Simulation summary

r²SCAN+rVV10 predicts that one N2 molecule in methyl-terminated OSG (SiCOH) with Me/Si ≈ 0.67 (Si27C18O45H54 cell) (solute at rest in its lowest-energy site in one amorphous cell, centred 2.66 Å from the nearest atom of the solute-free host, minimum solute–host separation r(N–H) = 2.67 Å) (remark: the glass is a bond-switching model) has a net molecular charge (Bader) of -0.02 e, a bond distance within the molecule of 1.112 Å, a maximum atomic displacement of the glass of 0.28 Å and a strain energy of the glass network of 0.02 eV.
ωB97M-V//ωB97X-D3(BJ) predicts that the gas-phase DEA reaction Hf(SiCl3)Cl3 + e⁻ → Hf(SiCl3)Cl2⁻ + Cl (remark: not checked against measurements) has a thermochemical threshold at 0 K of 3.36 eV.